Simulation summary

Compound, Space group, Theory, Intensity reflection coefficient at 450 nm [%], Intensity reflection coefficient at 550 nm [%], Intensity reflection coefficient at 633 nm [%], Intensity reflection coefficient at 650 nm [%]
tetragonal Pt₅SnSi, P4/mmm, r²SCAN, 58, 57, 61, 62
tetragonal Ga₄Sn, I4/mmm, r²SCAN, 84, 84, 84, 84
NbV2Al2, C2/m, r²SCAN, 53, 52, 55, 55
cubic CaLa₃Fe, Pm3̄m, r²SCAN, 55, 59, 59, 58
monoclinic CaAg₃Au₂, C2/m, r²SCAN, 65, 75, 77, 77
hexagonal PrPdSb, P6₃/mmc, r²SCAN, 38, 44, 51, 52
tetragonal Nb₅Cr₄Ru, P4/mmm, r²SCAN, 59, 60, 58, 58
LaMgSi, I4/mmm, r²SCAN, 46, 46, 46, 45
tetragonal MnFePd₆, P4/mmm, r²SCAN, 63, 58, 61, 63
trigonal BaLaPt₂Zn₂, P3̄m1, r²SCAN, 38, 54, 63, 64
Bi2AsSe, R-3m, r²SCAN+rVV10, 84, 83, 81, 81
tetragonal Ni₂AgZn₉, P4/mmm, r²SCAN, 63, 58, 64, 64
cubic ScNiZn₂, F4̄3m, r²SCAN, 39, 52, 64, 64
tetragonal La₂PdAu₃In₄, P4̄m2, r²SCAN, 44, 51, 62, 62
tetragonal Y₄Ga₂O, I4/mmm, r²SCAN, 42, 47, 48, 48
BaCaMg2Ge2, P-3m1, r²SCAN, 47, 47, 49, 48
La2RuCu, Amm2, r²SCAN, 59, 61, 62, 62
orthorhombic Y₂IrPtGa₄, Amm2, r²SCAN, 45, 53, 55, 54
tetragonal Ca₂Rh₅Ga₂Si, P4/mbm, r²SCAN, 43, 51, 50, 50
tetragonal Zr₂GaBi₃, P4̄m2, r²SCAN, 54, 53, 49, 48
orthorhombic La₃Au₂In₉, Immm, r²SCAN, 59, 60, 61, 61
tetragonal Cu₂AuGa, I4̄m2, r²SCAN, 53, 64, 76, 78
tetragonal YRhInGa₄, P4/mmm, r²SCAN, 49, 58, 56, 55
tetragonal ordered BaIn₁.₅Al₂.₅, P4̄m2, r²SCAN, 65, 62, 61, 61
monoclinic Ti₄PSe₅, C2/m, r²SCAN, 31, 40, 43, 43
Zr2Ti3Rh, R-3m, r²SCAN, 56, 58, 62, 62
HfZrIr4Zn2, P4/mmm, r²SCAN, 42, 51, 64, 64
orthorhombic SmRu₂B₂, Fddd, r²SCAN, 47, 53, 53, 52
rhombohedral Mg₃Pd₂In₂, R3̄m, r²SCAN, 58, 61, 57, 57
Ti2RuRh, Fm-3m, r²SCAN, 53, 49, 49, 48
CaScAgSn, F-43m, r²SCAN, 45, 41, 45, 46
tetragonal Ta₄Zn₅, I4/mmm, r²SCAN, 49, 50, 49, 50